Simulation summary

Q: What does PBEsol on r2SCAN geometries give for K_Ta substitutional defect in amorphous TaC (site average) (remark: not checked against measurements; a learned potential made the glass; some hops differ from the host atom's; sites were chosen for an easy hop of the host's atom)?
A: The binding energy to a neighboring Ta vacancy (positive = attractive) is 1.57 eV.

Task: estimate the hybrid DFT (HSE06) result for the Al_{Hf}-Hᵢ associate in HfZrO₄ (space group Pc) (polar orthorhombic phase, Hf and Zr in alternate (001) planes, charge -1, spin 1/2, about C1 symmetry, nucleus: H with 1 O at 0.98 Å and 1 Zr at 2.46 Å, part of the defect, 3.0 Å from the atom with the most spin) (remark: this charge is never the stable one).
Answer: ¹H Fermi contact coupling 4.05 MHz, ¹H anisotropic hyperfine constant b (A∥ = a + 2b) 1.68 MHz, integrated spin magnetization in the atom's Voronoi volume 0.003 electrons and s-projected spin magnetization within the atom's PAW sphere 0.001 electrons

Task: estimate the HSE06 on r2SCAN geometries result for AlAs (F-43m) with C on 3.12% of the Al sites (6.8×10²⁰ cm⁻³) (periodic array of neutral dopants, at the undoped r2SCAN lattice, no spin-orbit coupling) (remark: not checked against measurements; one dopant per cell can't show mixed charge states).
Answer: number of free carriers per dopant atom in the host bands 0.00

Task: estimate the r2SCAN+rVV10//rev-vdW-DF2 result for the reaction 1/2 [NiCl2]2(g) + 5 SiH2Cl2(g) → NiSi(s) + 4 SiHCl3(g) + 3 H2(g) (remark: this method missed its lab check, putting depositions too far uphill).
Answer: ΔE_rxn (electronic) -3.49 eV, reaction Gibbs energy at 200 °C with all gaseous species at partial pressures of 1 bar -3.91 eV, reaction Gibbs energy at 300 °C with all gaseous species at partial pressures of 1 bar -3.97 eV and reaction Gibbs energy at 400 °C with all gaseous species at partial pressures of 1 bar -4.05 eV

Q: What does HSE06 ΔSCF on r2SCAN+rVV10 geometries give for an O atom (bonded to S; accepting an H bond from O) of intact adsorbed SOCl2 on monoclinic HfO₂(1̄11) hydroxylated to 2.3 bridged and 2.3 terminal OH groups/nm² (surface coverage 0.76 nm⁻²) (remark: its lab check passed, but had no case like this; partly dissociated, with a bond stretched by over 18%; at best metastable, as a reacted form is lower)?
A: The O 1s binding energy (referenced to the vacuum level of the adsorbate-free surface, calibrated to one measured line) is 536.77 eV and the O 1s BE shift from the substrate signal is 1.57 eV.

Task: estimate the r2SCAN ΔSCF on r2SCAN+rVV10 geometries result for a Si atom (in C3H9Si; bonded to 3 C, and to O of the surface) of reacted SiHMe3 (split into C3H9Si (on O) and H (on La)) on bare hexagonal La₂O₃(0001) surface (surface coverage 0.83 nm⁻²) (remark: its lab check passed, but had no case like this; other products may be lower; a little less sure, as it converged slowly).
Answer: Si 2p3/2 binding energy (referenced to the vacuum level of the adsorbate-free surface, calibrated to one measured line) 105.43 eV

Task: estimate the PBEsol on HSE06 geometries result for the F_{C}-Mg_{Si} associate in 4H-SiC (4H polytype, charge 0, spin 1/2, on the hexagonal site of C and the quasi-cubic site of Si, about C1 symmetry, nucleus: Si with 4 C at 1.87 to 1.90 Å, 3.11 Å from the atom with the most spin) (remark: this charge is never the stable one).
Answer: integrated spin magnetization in the atom's Voronoi volume 0.011 electrons

Q: What does r2SCAN ΔSCF on r2SCAN+rVV10 geometries give for an N atom (in C8H18N2W; bonded to C and W) of the adsorbed product of the step O-H* + O-W(NtBu)2(NMe2)* → (O)2W(NtBu)2* + HNMe2 (earlier: W(NtBu)2(NMe2)2 binds at O-H and loses NMe2 as HNMe2) on amorphous InGaZnO₄ with a surface OH density of 6.9 nm⁻² (surface coverage 0.86 nm⁻²) (remark: its lab check passed, but had no case like this; one small patch, and a learned potential made the glass; the surface is metastable, as it has a lower form; the product may have lower forms)?
A: The N 1s binding energy (referenced to the vacuum level of the adsorbate-free surface, calibrated to one measured line) is 402.00 eV.

Q: What does DFT (r2SCAN) give for a free-standing 1.78 nm thick (10-10) film of trigonal Ta₂N (space group P3̄m1) (20-atomic-layer slab with two Ta-terminated surfaces, each cleaved 0.89 Å above the underlying Ta layer) (remark: magnetic here, unlike the bulk, perhaps spuriously)?
A: The relaxed d_1,2 (top layer = 1) is 0.788 Å, the relaxed d_2,3 (top layer = 1) is 0.858 Å and the relaxed d_3,4 (top layer = 1) is 0.900 Å.

Task: estimate the rev-vdW-DF2 result for the Ru(dmbd)(CO)₃* → Ru(CH₃C(CH₂)C(CH₂)CH₂)(CO)₃* + H* step on a ruthenium(101̄5) surface precovered with 5.9 CO per nm² (1.69 nm² cell, dmbd: 2,3-dimethylbutadiene) (remark: this method missed its lab check on clean surfaces' barriers).
Answer: E_a from the adsorbed reactant 0.33 eV

Q: What does DD-r2SCAN give for the point defect V_{Ga} in zinc-blende GaP (space group F4̄3m) (spin-polarized, total moment 2 μB at charge state -1 and 1 μB at charge state -2)?
A: The E(-1/-2) - E_VBM is 0.89 eV and the E_CBM - E(-1/-2) is 1.47 eV.

Task: estimate the LAK ΔSCF on r2SCAN geometries result for an O atom (neighbours Zn at 1.93 Å (which has 3 O), Zn at 1.95 Å (4 O), Zn at 1.98 Å (5 O), Zn at 2.01 Å (4 O); 2.67 Å from the defect) at an O vacancy holding one H (charge -1; as H on metal; the missing O was bonded to 1 Ga and 3 Zn; nearest metals Zn at 1.8 Å, Zn at 1.9 Å, Ga at 2.3 Å, Zn at 2.4 Å and Zn at 3.3 Å) in non-crystalline Ga-Zn oxide of metal composition Ga:Zn = 1:2 (remark: not checked against measurements; a learned potential made the glass; metals trap two of the electrons, and in HSE06 such forms are almost never as stable as charge +1; includes a lasting rearrangement of the glass; without the cell's charged background, about 0.2 eV higher per unit of positive charge).
Answer: O 1s chemical shift in binding energy, referenced to the average of all O sites in the defect-free film -0.56 eV

Q: What does transition-state theory on rev-vdW-DF2//r2SCAN+rVV10 give for the reaction O-H* + SiH3(NiPr2) → O-SiH3* + HNiPr2 (first ligand exchange) on hydroxylated rutile SnO2(110), with 4.7 terminal OH and 4.7 bridging OH per nm² (1.29 nm² cell) (remark: r2SCAN+rVV10 missed its lab check on barriers; a higher saddle may lie on the way; a lower path may exist; other bonds change too; sensitive to the slab's thickness)?
A: The log₁₀ of the first-order rate constant for reaction from the adsorbed state, in s⁻¹, at 100 °C is 11.5, the log₁₀ of the first-order rate constant for reaction from the adsorbed state, in s⁻¹, at 200 °C is 11.7, the log₁₀ of the first-order rate constant for reaction from the adsorbed state, in s⁻¹, at 300 °C is 11.8 and the log₁₀ of the first-order rate constant for reaction from the adsorbed state, in s⁻¹, at 400 °C is 11.9.

Task: estimate the G0W0@ωB97X-D3(BJ)//ωB97X-D3(BJ) result for gaseous W(O)H2 (name: dihydridooxotungsten) (remark: not checked against measurements).
Answer: IE of occupied level 1, numbered from the top with degenerate levels merged 9.4 eV, IE of occupied level 2, numbered from the top with degenerate levels merged 9.7 eV, IE of occupied level 3, numbered from the top with degenerate levels merged 11.1 eV, IE of occupied level 4, numbered from the top with degenerate levels merged 12.7 eV, IE of occupied level 5, numbered from the top with degenerate levels merged 13.1 eV and IE of occupied level 6, numbered from the top with degenerate levels merged 13.6 eV

Task: estimate the RPBE result for diffusion of the N self-interstitial along the Σ7 (21-30) twin boundary in WC-type TaN (remark: not checked against measurements).
Answer: ΔE_seg (reference: same defect in bulk TaN, negative = segregation favored) -5.08 eV

Task: estimate the optB88-vdW//rev-vdW-DF2 result for Mo(PhEt)2 adsorbed on Mo(111) (PhEt: ethylbenzene) (remark: the same calculation in rev-vdW-DF2 missed its lab check; an adsorbate's ring lies on the surface, and has nearly left its metal; some starts fell apart, so it may be short-lived).
Answer: adsorption energy, with more negative values meaning stronger binding -2.61 eV

Task: estimate the r2SCAN-D4//ωB97X-D3(BJ) result for gaseous Rh(CH3O)3.
Answer: singlet–triplet splitting E(T) − E(S) 28.0 kJ/mol

Q: What does rev-vdW-DF2 give for one Pt adatom on graphene stretched biaxially by 3% (remark: the same calculation in r2SCAN+rVV10 missed its lab check on barriers)?
A: The ΔE_hop, easy direction is 0.160 eV.

Q: What does rev-vdW-DF2//r2SCAN+rVV10 give for the reaction La(CF3COO)2* + F* + CF3COOH(g) → La(CF3COO)3* + HF(g) at a top La atom (originally bonded to 9 F) on LaF₃(0001) slab (cell area 1.33 nm²) (remark: not checked against measurements)?
A: The reaction energy ΔE for taking up the ligand is -0.18 eV.

Task: estimate the DD-RSH-CAM result for the point defect Siᵢ in cubic Ga₃AlP₄ (space group P4̄3m) (ordered alloy) (remark: a lower state may be missing; the guest may have taken a host atom's site; this method missed its lab check).
Answer: E(+4/+2) - E_VBM 0.56 eV, E_CBM - E(+4/+2) 1.81 eV, E(+2/0) - E_VBM 1.28 eV and E_CBM - E(+2/0) 1.09 eV

Q: What does G0W0@ωB97X-D3(BJ)//ωB97X-D3(BJ) give for gaseous CoF(CO) (name: carbonylfluorocobalt) (remark: not checked against measurements)?
A: The IE of occupied level 7, numbered from the top with degenerate levels merged is 12.9 eV, the IE of occupied level 8, numbered from the top with degenerate levels merged is 13.3 eV, the IE of occupied level 9, numbered from the top with degenerate levels merged is 13.5 eV, the IE of occupied level 10, numbered from the top with degenerate levels merged is 16.8 eV, the IE of occupied level 11, numbered from the top with degenerate levels merged is 16.9 eV and the IE of occupied level 12, numbered from the top with degenerate levels merged is 17.0 eV.

Task: estimate the ωB97X-D3(BJ) result for the transition state for the protolysis reaction WBr₅ + (CH₃)₂NNH₂ → W(CH₃N(CH₃)NH)Br₄ + HBr in the gas phase (doublet reaction channel).
Answer: length of the breaking W–Br bond 2.83 Å, Mayer bond order of the scissile tungsten–bromine bond 0.51, length of the breaking H–N bond 1.42 Å, Mayer bond order of the scissile hydrogen–nitrogen bond 0.23, length of the developing tungsten–nitrogen bond 2.09 Å and Mayer bond order between the bond-forming W and N atoms 1.33

Task: estimate the PBE0-D3(BJ) on r2SCAN+rVV10 geometries result for the reaction Ge-Se + NH3 → Ge-NH2 + H-Se of one molecule with one Ge-Se bond in amorphous phase of GeSe₂ (attack at the Ge of one GeSe4 unit, 2.4 Å bond taken as typical, leaving Se shared by 2 Ge with a bridging angle of 101°) (remark: the same calculation in r2SCAN+rVV10 missed its lab check on reaction energies; a learned potential made the glass).
Answer: ΔE_r with respect to the isolated gas molecule and the empty glass host (exothermic if < 0) 0.87 eV

Task: estimate the r2SCAN ΔSCF on r2SCAN+rVV10 geometries result for an Al atom (in C4H10Al; bonded to 2 C, and to 2 O of the surface) of the adsorbed product of the step O-H* + AlEt3 → O-AlEt2* + C2H6 on amorphous Ta₂O₅ with a surface OH density of 4.7 nm⁻² (surface coverage 0.79 nm⁻²) (remark: not checked against measurements; one small patch, and a learned potential made the glass; the surface is metastable, as it has a lower form; the product may have lower forms).
Answer: aluminum 2p3/2 binding energy minus that of aluminum bonded to 3 carbon atoms in gaseous AlEt3 -1.88 eV, initial-state part of the Al 2p3/2 shift (relative to Al bonded to 3 C in gaseous AlEt3) -0.77 eV and final-state (screening) part of the Al 2p3/2 shift (relative to Al bonded to 3 C in gaseous AlEt3) -1.11 eV